r2SCAN predicts that Ca on Al's site next to interstitial H in wurtzite AlN (P63mc) (net spin 1 μB at charge -1 and 0 μB at charge -2) (remark: one charge is never the lowest (negative U); the pair isn't bound at some charges; such energies were too low in their lab check) has a vertical emission energy if radiative (electron capture at charge -1) of 1.30 eV, a vertical photoionization energy (electron release from charge -2) of 3.58 eV, a vertical emission energy if radiative (hole capture at charge -2) of 1.33 eV and a vertical photoionization energy (hole release from charge -1) of 3.60 eV.
r2SCAN gives an O vacancy near the interface of amorphous SiO2 on amorphous InGaZnO4 (0.1 Å into the amorphous SiO2 from interface 2) (remark: one site in one model; a metastable level in HSE06; the same calculation in HSE06 missed its lab check) a transition level above valence band of amorphous InGaZnO4 (+1/0) of 0.47 eV.
rev-vdW-DF2 gives the band of the antisymmetric C-H stretch of CH3 bonded to C (2 modes per cell) at the reacting site after the step O-SiMe3* + ZnEt2 → O-ZnEt* + SiMe3Et (earlier: SiMe3(NMe2) binds at O-H and loses NMe2 as HNMe2) on alpha-cristobalite SiO2 (101) surface carrying 4.9 × 10¹⁴ single silanols/cm² (cell area 1.6 nm²) (remark: the product may have lower forms) a mean length of the stretching bonds of 1.102 Å.
RPBE//rev-vdW-DF2 gives the elementary step Ir(CH2CHCH2)(CO)3* → Ir(CH2CHCH)(CO)3* + H* on NH-covered Ir(111) with 5.6 preadsorbed NH per nm² (surface cell area 1.61 nm²) (remark: a bond is so stretched that an adsorbate may be little more than its pieces; a ligand is bound by another atom than usual; the layer rearranges into a higher form than its reference, and a lower one may exist; an adsorbed state may be short-lived; the layer has a lower arrangement that the search missed; the barrier may be far too high, as the path may not begin at the reactant's lowest pose; the search may have missed a lower arrangement of the layer) an activation barrier from the adsorbed reactant of 0.98 eV.